When an Cu atom dissolved interstitially in amorphous Hf2Si2O5N2 (mean over cells' lowest sites) is calculated with HSE06 on r2SCAN geometries (remark: not checked against measurements; a learned potential made the glass), the double donor level (1+/2+) above Ev is 1.25 eV and the transition level (1-/1+) above Ev is 3.06 eV.
When the addition OsO4(g) + H2(g) → OsO2(OH)2(g) is calculated with r2SCAN-D4//ωB97X-D3(BJ) (remark: not checked against measurements), the activation enthalpy ΔH‡ at 298 K for the singlet pathway from isolated reactants is 92.1 kJ/mol.
We ran RPBE//r2SCAN+rVV10 on the reaction SiH3(nBu) → C4H11Si* + H* (by C-H scission; SiH3(nBu) = butylsilane) on pristine Cu(111) (0.88 nm² cell) (remark: r2SCAN+rVV10 missed its lab check on barriers) and found that its transition-state energy relative to the adsorbed state is 1.45 eV and its transition-state energy relative to the separated reactants is 2.22 eV.
We ran r2SCAN+rVV10 on the reaction OH* + BuSH → SBu* + H2O (BuSH = butanethiol) on TiN(111) capped by 1 ML O in the next-layer N positions, with one in three O bearing H (0.93 nm² cell) and found that its dTS(H–O) of the bond formed in the reaction is 1.00 angstrom, its dTS(Ti–S) of the bond formed in the reaction is 2.52 angstrom, its dTS(S–H) of the bond cleaved in the reaction is 1.97 angstrom, its smallest of the 3 scissile titanium–oxygen bond distances at the transition state is 2.51 angstrom, its longest of the 3 scissile Ti–O bond lengths in the TS geometry is 4.21 angstrom and its lower bound on the saddle-point imaginary frequency is 123 cm-1.
We ran LAK on r2SCAN geometries on an O atom (bonded to 1 In and 3 Zn at 1.94 to 2.20 Å) in amorphous oxide with a metal composition of In:Ga:Zn = 4:2:3 (defect-free, quenched sample 1) (remark: such values missed their lab check; a learned potential made the glass) and found that its oxygen-17 quadrupolar coupling C_Q is -2.25 MHz.
We ran rev-vdW-DF2 on AbA/BcB/CaC/AcA-stacked 4-layer WSe2 (sites lettered from the bottom, anions in capitals) (remark: not checked against measurements) and found that its site-averaged electrostatic potential difference φ_2 − φ_1 (layers indexed bottom to top) is -42.8 mV, its site-averaged electrostatic potential difference φ_3 − φ_2 (layers indexed bottom to top) is -52.8 mV and its site-averaged electrostatic potential difference φ_4 − φ_3 (layers indexed bottom to top) is -10.8 mV.
When the reaction O-H* + HfCp2Cl2 → O-Hf(C5H5)Cl2* + CpH (HfCp2Cl2 = dichlorobis(cyclopentadienyl)hafnium) at a full inhibitor layer of bis(dimethylamino)dimethylsilane (bound by SiMe2(NMe2)2 + H* → SiC4H12N* + C2H7N; 1.7 per nm²) on amorphous HfO2 with 6.7 OH/nm² (1.19 nm² cell, gas at 10 Pa) is calculated with transition-state theory on ωB97M-V//r2SCAN+rVV10 (remark: not checked against measurements; from a constrained structure, not a true saddle; one patch of a glass that a learned potential made; with estimated vibrations), the log10 of the surface reaction rate constant relative to the adsorbed state, k in s⁻¹, T = 250 °C is -11.3.
When O-site N in amorphous Ga-Zn mixed oxide ([Ga]:[Zn] = 1:5) (at an O site originally bonded to Zn at 1.82 Å, Zn at 2.05 Å, Zn at 2.12 Å, Zn at 2.18 Å, Fermi level at the conduction band minimum, against ½N2 and ½O2) is calculated with DD-PBE0 (remark: a learned potential made the glass; not checked against measurements, and a related check on crystals missed; one site in one model), the formation energy in charge state +1 is 6.58 eV and the formation energy in charge state -1 is 3.06 eV.
We ran r2SCAN with semicore states on an O atom (bonded to 1 In and 2 Ga at 1.84 to 2.20 Å) in amorphous In-Ga-Zn oxide (In:Ga:Zn = 1:1:2) (defect-free, quenched sample 5) (remark: such values missed their lab check; a learned potential made the glass) and found that its oxygen-17 quadrupolar coupling C_Q is 5.13 MHz.
We ran B2GP-PLYP-D3(BJ)//ωB97X-D3(BJ) on the gas-phase dissociative ionization e⁻ + HfCl2(OMe) → HfCl2⁺ + OCH3 + 2 e⁻ (remark: not checked against measurements) and found that its thermochemical onset at 0 K is 12.83 eV.
When a C atom (in C11H24HfN3; bonded to 3 H and N; one of 6 alike) of reacted HfCp(NMe2)3 (turned into C11H24HfN3 (with H from the slab, on O)) on hydroxylated (001) face of anatase-phase TiO2 bearing 4.7 terminal OH groups per square nanometer (coverage 0.78 per nm²) is calculated with r2SCAN+rVV10 (remark: the real surface's full reconstruction is left out; other products may be lower), the minimum bond distance r_min(C–H) is 1.09 angstrom, the d_max(C–H) is 1.10 angstrom, the r(C-N) is 1.45 angstrom and the z coordinate relative to the highest non-hydrogen atom of the slab without adsorbate is 5.2 angstrom.
When the gas-phase reaction InEt2(hmds) + H2O → InEt(hmds)(OH) + C2H6 (hmds: bis(trimethylsilyl)amido) is calculated with transition-state theory on ωB97M(2)//PBE0-D3(BJ) (remark: not checked against measurements; the barrier from the reactants' complex may be much higher), the log10 of the rate per molecule in s⁻¹ at a co-reactant partial pressure of 100 Pa and 200 °C is -4.5, the log10 of the rate per molecule in s⁻¹ at a co-reactant partial pressure of 100 Pa and 300 °C is -3.3 and the log10 of the rate per molecule in s⁻¹ at a co-reactant partial pressure of 100 Pa and 400 °C is -2.5.
We ran DFT-r2SCAN on a Zn atom (bonded to 5 O at 1.98 to 2.42 Å) in amorphous oxide with a metal composition of In:Ga:Zn = 3:1:2 (defect-free, quenched sample 5) (remark: such values missed their lab check; a learned potential made the glass; the sign means little, as η is near 1) and found that its C_Q (e²qQ/h) of ⁶⁷Zn is -7.7 MHz and its asymmetry parameter of the nuclear quadrupole interaction is 0.95.
We ran LC-ωPBE-D3(BJ)/SMD//B3LYP-D4 on the aqueous cleavage of the Si-O bond of SiF-O at a corner of the cage Si4O6, whose other corners bear H (a cluster model of SiO2) by HF with H3O⁺ (3 further explicit waters, etchant at 1 mol/L, its parts already together, associative path) (remark: this method missed its lab check; in ωB97M-V/SMD it lies below a neighboring minimum, so is no barrier from that side) and found that its Gibbs free energy of TS2 (Si–O bond cleavage with H transfer) relative to the separated reactants at 25 °C is 23.5 kJ/mol.
We ran r2SCAN + Boltzmann transport with a constant mean free path on parkerite-type Bi2Ni3S2 (r2SCAN structure, axes c < b < a) (remark: not checked against measurements) and found that its three-axis average of the transverse orbital MR at a field-mean free path product of 100 T nm is 1.4 %, its three-axis average of the transverse orbital MR at a field-mean free path product of 1000 T nm is 41 %, its longitudinal orbital magnetoresistance Δρ/ρ at Bℓ = 100 T nm, averaged over three axes is 0.79 % and its longitudinal orbital magnetoresistance Δρ/ρ at Bℓ = 1000 T nm, averaged over three axes is 18 %.
We ran RPBE//rev-vdW-DF2 on Hf(NH2)Cl3(a) → HfCl3(a) + NH2(a), HfN(100), Hf/N termination (remark: this method puts whole depositions too far uphill; the program warned about an electronic state) and found that its reaction energy at infinite separation of the adsorbed species is 1.31 eV.